Calculated properties

formula	case	theory	TS bond length of the new Si-O bond [Å]	TS bond length of the new H-O bond [Å]	TS bond length of the new H-N bond [Å]	transition-state O-H bond length, shorter of the two bonds broken [Å]	transition-state O-H bond length, longer of the two bonds broken [Å]	TS bond length of the scissile Si-N bond [Å]
(101)-oriented alpha-cristobalite SiO₂ with a silanol number of 4.9 OH/nm2 (all single silanols)	reaction O-SiH2(NHtBu)* + iPrOH → O-SiH2(OiPr)* + tBuNH2 (co-reactant's ligand exchange; following O-H* + SiH2(NHtBu)2 → O-SiH2(NHtBu)* + tBuNH2; the grafted Si is bonded to one O of the surface), simulation box cross-sectional area: 1.63 nm2	r2SCAN+rVV10	2.10	1.31	1.05	1.11	1.77	1.86